DFT results

Formula	System	Theory	Remark	lg(r_net / s⁻¹) per site, competing pathways excluded, T = 150 °C	lg(r_net / s⁻¹) per site, competing pathways excluded, T = 250 °C	lg(r_net / s⁻¹) per site, competing pathways excluded, T = 350 °C
a-SiO2 with a surface OH coverage of 4.1 per nm²	reaction [C2F3O2]* + Mo(CO)6 → [C2F3O2]Mo(CO)5* + CO at a full inhibitor layer of CF3COOH (bound by CF3COOH + OH* → C2O2F3* + H2O; 3.4 per nm²), lateral cell area 1.45 nm², under 10 Pa of gas	transition-state theory on rev-vdW-DF2//r²SCAN+rVV10	not checked against measurements; an unconfirmed saddle; one patch of a glass that a learned potential made; the slab has a lower form; with estimated vibrations	-12.7	-10.2	-8.5